{"formula": "GaAlAs2", "sg": "P3m1", "case": "+1% biaxial strain in the (0001) plane", "xc": "PBEsol on HSE06 bands with spin–orbit coupling", "remark": "doubtful", "out-of-plane hole mobility at 300 K (normal to the strain plane) [cm² V⁻¹ s⁻¹]": 178.2}
{"formula": "BaInAl2Ge", "sg": "Imm2", "xc": "r²SCAN", "DOS within ~0.2 eV of EF [states/eV per atom]": 0.311, "directionally averaged bare plasma frequency [eV]": 4.200, "directionally averaged resistivity–mean free path product [10⁻¹⁶ Ω m²]": 23.19}